First-principles data

Q: What does r2SCAN+D4 give for trigonal Sb2Te3 (P-3m1) (remark: doubtful: it includes the strain energy of another functional's geometry)?
A: The ΔE_f is -0.13 eV atom⁻¹.
In experiments on Sb2Te3 (rhombohedral, R-3m), the formation enthalpy is -56.5 kJ/mol (298 K).

Task: estimate the MACE-MPA-0 (machine-learned potential) result for monoclinic MoW4Ta (P21/m).
Answer: ΔE_f -0.08 eV atom⁻¹

Q: What does DFT-HSE06 give for orthorhombic Ir2Mo (Cmcm) (remark: doubtful: it includes the strain energy of another functional's geometry)?
A: The ΔE_f is -0.36 eV atom⁻¹.

Q: What does r2SCAN+D3(BJ) give for monoclinic Al2GaMg2 (P2/m) (remark: doubtful: it includes the strain energy of another functional's geometry)?
A: The ΔE_f is -0.01 eV atom⁻¹.